[rev-vdW-DF2] parallel bilayer of SnSe2 on HfSe2 in AbC CaB stacking, stacking order: bottom → top, anions: uppercase, in-plane lattices: strained to match (remark: not checked against measurements): electrostatic potential jump from the vacuum below to the vacuum above = 75.8 mV
[optB86b-vdW] bilayer of α-In2Se3-type Ga2Se3 (fourfold side down) in AbBcA AbBcA stacking, stacking notation starts at the bottom, capitals mark anions (remark: not checked against measurements; rough, as the gap is nearly or fully closed): electrostatic potential jump from the vacuum below to the vacuum above = -2000.8 mV
[HSE06-D3(BJ) on r2SCAN+rVV10 geometries] AbA BcB AbA BcB AbA BcB polytype of 6-layer MoS2, stacking notation starts at the bottom, capitals mark anions (remark: not checked against measurements): electrostatic potential jump from the vacuum below to the vacuum above = -49.1 mV, out-of-plane dipole moment per unit area P_2D (positive upward) = -0.435 pC/m
[optB86b-vdW] a bilayer of WSSe (S-W-Se from the bottom) midway between AbA BaB and AbA CbC stacking, sites lettered from the bottom, anions in capitals (remark: not checked against measurements): electrostatic potential jump from the vacuum below to the vacuum above = 1376.0 mV
[optB86b-vdW] an antiparallel bilayer of GaSe-type AlTe on InSe in AbbA AccA stacking, sites lettered from the bottom, anions in capitals, strained to a common lattice (remark: not checked against measurements): electrostatic potential jump from the vacuum below to the vacuum above = 112.1 mV
[optB86b-vdW] vdW bilayer with a MoSe2 lower layer and a WSSe upper layer (inner S, central W, outer Se) stacked AbA BaB, stacking order: bottom → top, anions: uppercase, in-plane lattices: strained to match (remark: not checked against measurements): electrostatic potential jump from the vacuum below to the vacuum above = 668.7 mV, frequency of the shearing vibration between rigid layers = 16.6 1/cm, rigid-layer LBM frequency = 29.4 1/cm
[HSE06-D3(BJ) on r2SCAN+rVV10 geometries] an antiparallel bilayer of ZrSe2 in AbC AcB stacking, at +4% biaxial strain, sites lettered from the bottom, anions in capitals (remark: not checked against measurements): electrostatic potential jump from the vacuum below to the vacuum above = 21.5 mV
[HSE06-D3(BJ) on r2SCAN+rVV10 geometries] 3R-stacked bilayer WS2 (AbA BcB), under -4% biaxial strain, stacking listed bottom to top, anions in uppercase (remark: not checked against measurements): electrostatic potential jump from the vacuum below to the vacuum above = -36.1 mV
[HSE06-D3(BJ) on r2SCAN+rVV10 geometries] parallel bilayer of CdI2-type CaCl2 on InSe in AbbA AbC stacking, stacking order: bottom → top, anions: uppercase, in-plane lattices: strained to match (remark: not checked against measurements): electrostatic potential jump from the vacuum below to the vacuum above = 53.1 mV
[optB86b-vdW] bilayer of H-WSTe (S-W-Te from the bottom) on MoSe2 midway between AbA BcB and AbA CaC stacking, stacking order: bottom → top, anions: uppercase, in-plane lattices: strained to match (remark: not checked against measurements): electrostatic potential jump from the vacuum below to the vacuum above = 1373.5 mV
[rev-vdW-DF2] bilayer of MoSSe (S-Mo-Se from the bottom) in AbA AbA stacking, stacking notation starts at the bottom, capitals mark anions (remark: not checked against measurements): electrostatic potential jump from the vacuum below to the vacuum above = 1420.2 mV
[r2SCAN+rVV10] an antiparallel bilayer of SnSe2 in AbC AcB stacking, sites lettered from the bottom, anions in capitals (remark: not checked against measurements): electrostatic potential jump from the vacuum below to the vacuum above = 16.7 mV, electrostatic potential offset Δφ of the upper layer relative to the lower (averaged over atomic positions) = 18.9 mV, interlayer charge transfer (electrons moved from the lower to the upper layer) = -0.43 ×10¹² cm⁻²
[optB86b-vdW] 3R-stacked bilayer MoSe2 (AbA BcB), under a normal load of 4 GPa, stacking sequence read from the bottom, uppercase = anion (remark: not checked against measurements): electrostatic potential jump from the vacuum below to the vacuum above = -95.9 mV, frequency of the shearing vibration between rigid layers = 27.6 1/cm, rigid-layer LBM frequency = 47.4 1/cm, valence-band splitting Δv(K) between the two highest bands = 110 meV, electrostatic potential offset Δφ of the upper layer relative to the lower (averaged over atomic positions) = -90.9 mV
[HSE06-D3(BJ) on r2SCAN+rVV10 geometries] stack of MoSe2, WSe2 and WSe2 (bottom to top) in AbA BcB AbA stacking, stacking order: bottom → top, anions: uppercase, in-plane lattices: strained to match (remark: not checked against measurements): electrostatic potential jump from the vacuum below to the vacuum above = 27.3 mV, out-of-plane dipole moment per unit area P_2D (positive upward) = 0.242 pC/m
[HSE06-D3(BJ) on r2SCAN+rVV10 geometries] 3-layer stack of InSe in AbbA BaaB AbbA stacking, stacking notation starts at the bottom, capitals mark anions (remark: not checked against measurements): electrostatic potential jump from the vacuum below to the vacuum above = 0.0 mV, out-of-plane dipole moment per unit area P_2D (positive upward) = 0.000 pC/m
[HSE06-D3(BJ) on r2SCAN+rVV10 geometries] parallel bilayer of HfS2 on H-MoTe2 in AbA AbC stacking, stacking order: bottom → top, anions: uppercase, in-plane lattices: strained to match (remark: not checked against measurements): electrostatic potential jump from the vacuum below to the vacuum above = -157.6 mV